Sc₂CuAu₃(1 0 0) in P4mm, terminated by a half-occupied layer of ScAu₂ over ScCuAu; r2SCAN; azimuthally averaged tensile surface stress: 1.0 N/m
CaAuP in P63/mmc, (10-12) surface, ending in AuP over 2 Ca; r2SCAN; azimuthally averaged tensile surface stress: -0.1 N/m
chalcopyrite In₀.₅Ga₀.₅P(1 0 1), terminated by a half-occupied layer of P over In; r2SCAN; azimuthally averaged tensile surface stress: 1.8 N/m
W₁₀O₂₉(0 0 1) in P2/m, terminated by WO over O; r2SCAN; azimuthally averaged tensile surface stress: 2.7 N/m
SrTiPt₂Al(0 0 1) in I-4m2, terminated by a half-occupied layer of Sr over Pt; r2SCAN; azimuthally averaged tensile surface stress: 1.2 N/m
MnAsS(0 1 0) in Pmn2₁, terminated by S over Mn; r2SCAN; azimuthally averaged tensile surface stress: 0.8 N/m
La₅Sn₃(10-11) in P6₃/mcm, terminated by La over Sn; r2SCAN; azimuthally averaged tensile surface stress: 0.9 N/m
C₉H₁₀AgNO₂(0 0 1) in P2₁, terminated by H over H (out of CH), C (out of CH), H, C, C and CH; r2SCAN+rVV10; azimuthally averaged tensile surface stress: 0.1 N/m